{"compound": "initially bare Ge(100), with buckled dimers (p(2×2)), then modified (added Cl: 3.1 per nm²)", "system": "recoil ejection of GeCl from the surface, kick along the outward normal to the group GeCl as a whole, which has 3 Ge-Ge bonds to the surface and whose Ge lies 2.03 Å below the highest atom, 1.28 nm² cell at 0 K, one trajectory after a recoil of 6.1 eV", "method": "r2SCAN molecular dynamics", "GeCl kinetic energy perpendicular to the surface at 185.32 fs [eV]": 0.65, "GeCl kinetic energy perpendicular to the surface at 238.91 fs [eV]": 0.43}